Calculated properties

[LDA] face-centered cubic titanium: bulk modulus B = 123 GPa [measured: Ti (hcp, P63/mmc): bulk modulus = 110 GPa]